First-principles data

1. Mn2Fe2Co intermetallic (R3m, No. 160), (11-20) surface plane, 3.6 Å thick film: HISS (remark: doubtful) work function 3.40 eV
2. VWSn intermetallic (I4/mmm, No. 139), (101) surface plane, 9.4 Å thick film: HISS work function 3.76 eV
3. GaGe2Sb (I-42d), (110) surface, 8.4 Å film: GGA-PBEsol work function 4.42 eV
4. Y3CuZn2 intermetallic (P4/mmm, No. 123), (110) surface plane, 9.8 Å thick film: GGA-PBEsol work function 3.42 eV
5. Zr5Zn intermetallic (P4/mmm, No. 123), (110) surface plane, 6.7 Å thick film: GGA-PBEsol work function 3.97 eV
6. NbCuAl intermetallic (I4mm, No. 107), (100) surface plane, 4.3 Å thick film: HSE06 hybrid DFT work function 3.96 eV
7. CrNi4 intermetallic (I4/m, No. 87), (110) surface plane, 11.7 Å thick film: optB88-vdW work function 4.21 eV
8. magnesium tantalum germanide MgTaGe (P4/nmm, No. 129), (100) surface plane, 11.9 Å thick film: r2SCAN+SOC work function 4.27 eV
9. tantalum telluride TaTe3 (P2_1/m, No. 11), nanosheet, 1L: rVV10 work function 4.58 eV
10. HfTa2Nb2C5 (C2/m), (100) surface, 10.6 Å film: HSE06 hybrid DFT (remark: doubtful) work function 3.78 eV
11. Ti2TaMo3 (P4mm), (110) surface, 8.9 Å film: HSE06 hybrid DFT work function 4.67 eV
12. Ba2MgAu intermetallic (R3m, No. 160), (11-20) surface plane, 14.2 Å thick film: HSE06 hybrid DFT work function 2.69 eV
13. calcium zinc platinum germanide CaZnPtGe2 (I-4m2, No. 119), (100) surface plane, 8.3 Å thick film: GGA-PBEsol work function 3.98 eV
14. PtBiSe (P213), (001) surface, 9.7 Å film: GGA-PBEsol work function 4.42 eV
15. PdNiAuIn2 (P3m1), (11-20) surface, 6.6 Å film: r2SCAN meta-GGA work function 4.50 eV
16. lanthanum scandium selenide LaScSe2 (R-3m, No. 166), (11-20) surface plane, 11.9 Å thick film: DFT-LDA work function 2.96 eV
17. hafnium sulfide Hf2S (P6_3/mmc, No. 194), (10-11) surface plane, 11.2 Å thick film: r2SCAN meta-GGA work function 4.11 eV
18. Ba2As (I4/mmm), (100) surface, 4.9 Å film: optB88-vdW work function 2.29 eV
19. Y2NBi(100) surface (P4/nmm, No. 129), 11.3 Å thick film: r2SCAN+rVV10 work function 3.34 eV
20. La2IrPd intermetallic (Fm-3m, No. 225), (110) surface plane, 5.0 Å thick film: GGA-PBEsol work function 2.68 eV
21. cerium iron phosphide CeFe2P2 (I4/mmm, No. 139), (100) surface plane, 5.7 Å thick film: HSE06 hybrid DFT work function 4.14 eV
22. CaZnP (C2/m), (100) surface, 9.6 Å film: HSE06 hybrid DFT work function 3.20 eV
23. MoPd2Au2 intermetallic (P-3m1, No. 164), (10-10) surface plane, 4.8 Å thick film: BLYP work function 4.57 eV
24. CaIn2Ga2 intermetallic (I4/mmm, No. 139), (100) surface plane, 6.8 Å thick film: HISS work function 4.27 eV